Compound; Case; Theory; Remark; Mean ICOHP of the intact O–Mg back bonds before modification, for surface O bonded to 1 H of the added atoms [eV]; Average O-Mg back-bond ICOHP after surface modification (unbroken bonds, surface O with 1 added H) [eV]
MgO(100) (initially clean) + 0.7 HF(ads) per nm²; cell area 1.41 nm²; r²SCAN+rVV10; from a provisional projection; -1.44; -0.98